Simulation summary

Crystal & System & Theory & net atomic charge of Cr from Bader analysis, defect charge state +2 [e] & net atomic charge of Cr from Bader analysis, defect charge state +1 [e] \\
\hline
3R-InSe & Cr at an interstitial site (Cr_i) & r2SCAN+rVV10 & 1.17 & 0.96 \\